Formula	Space group	System	Theory	Result
MoRuV2	Fm-3m	under 6 GPa	r2SCAN meta-GGA	lattice constant a 6.001 angstrom; D_calc 9.187 g/cm^3; mean NN distance 2.599 angstrom; minimum first-shell distance around Ru 2.599 angstrom; maximum distance from Ru to its first-shell neighbors 2.599 angstrom; volumetric strain -2.200 %
CeOTe	P3m1	(11-20)-plane biaxial strain: -0.8%	DFT (PBE)	lattice constant a 3.838 angstrom; unit-cell parameter c 17.64 angstrom; D_calc 6.234 g/cm^3; mean NN distance 2.646 angstrom; minimum first-shell distance around O 2.268 angstrom; maximum distance from O to its first-shell neighbors 2.383 angstrom
As2GaIn2P	P3m1	-	DFT (PBE)	lattice constant a 4.216 angstrom; unit-cell parameter c 10.39 angstrom; D_calc 4.986 g/cm^3; mean NN distance 2.556 angstrom
Cl4CsLa	R-3m	under 1.5 GPa	DFT (PBEsol)	lattice constant a 4.955 angstrom; unit-cell parameter c 26.08 angstrom; D_calc 3.716 g/cm^3; mean NN distance 2.888 angstrom; minimum first-shell distance around Cs 3.294 angstrom; maximum distance from Cs to its first-shell neighbors 3.638 angstrom
Li2NbO6Ta	R3	under 3 GPa	DFT (PBEsol)	lattice constant a 5.162 angstrom; unit-cell parameter c 13.90 angstrom; D_calc 5.959 g/cm^3; mean NN distance 1.935 angstrom; minimum first-shell distance around Ta 1.902 angstrom; maximum distance from Ta to its first-shell neighbors 2.086 angstrom
GaIn2O6Sc	R3	-	DFT (PBEsol)	lattice constant a 5.347 angstrom; unit-cell parameter c 14.17 angstrom; D_calc 6.250 g/cm^3; mean NN distance 2.043 angstrom; minimum first-shell distance around Sc 2.079 angstrom; maximum distance from Sc to its first-shell neighbors 2.177 angstrom
EuPdPtAs2	P4/nmm	-	DFT (PBE)	lattice constant a 4.487 angstrom; unit-cell parameter c 9.888 angstrom; D_calc 10.06 g/cm^3; mean NN distance 2.674 angstrom
Ge6MnNi6	P6/mmm	-	DFT (PBE)	lattice constant a 5.066 angstrom; unit-cell parameter c 7.760 angstrom